| compound | case | method | remark | result |
|---|---|---|---|---|
| amorphous In-Zn oxide (In:Zn = 2:1) | In atom (neighbours O at 1.99, 2.07 and 2.10 Å; nearest metal In at 2.99 Å; 2.8 Å from the defect) at an O vacancy holding one H (charge 0; as H on metal; the missing O was bonded to 3 In; nearest metals In at 2.1 Å, In at 2.2 Å, In at 2.8 Å, In at 2.9 Å and In at 3.5 Å) | HSE06 on r2SCAN geometries | a learned potential made the glass; the structure isn't a minimum in HSE06; this form is never the stable one in HSE06 | s-projected atomic spin population (PAW sphere) 0.062 electrons; p-electron spin moment of the atom within its PAW sphere 0.054 electrons; n_d↑ − n_d↓ in the atom's PAW sphere 0.011 electrons |
| aqueous [Sn(C2H4NO2)2] complex | distorted pyramidal, with the ion at the apex, singlet, ligand bound by 2 amine N and 2 carboxyl O; ligand, in any protonation state: glycinate | B3LYP-D4/C-PCM with no outer waters | - | r(N–H) for the most positive H 1.022 Å; zero-point energy 365.9 kJ mol⁻¹; tin coordination number (CN) 4 |
| the reaction RuCp2(g) + SiCl4(g) + 7 H2(g) → RuSi(s) + 5 C2H4(g) + 4 HCl(g) | - | RPBE//rev-vdW-DF2 | this method missed its lab check, putting depositions too far uphill | Gibbs free energy change at 300 °C for gaseous reactants and products each at 1 bar 0.08 eV; Gibbs free energy change at 400 °C for gaseous reactants and products each at 1 bar -0.12 eV |
| bare α-Al2O3(0001) slab | band of the antisymmetric deformation of CH3 bonded to Si (the higher in wavenumber of 2 such; one mode per cell) at the reacting site after the step SiMe3Cl → SiMe3* + Cl*, slab model with a cell area of 1.4 nm² | PBEsol | such values missed their lab check in r2SCAN+rVV10; other bonds also changed, which the equation doesn't show; the product may have lower forms | vibrational frequency in the harmonic approximation 1440 cm-1 |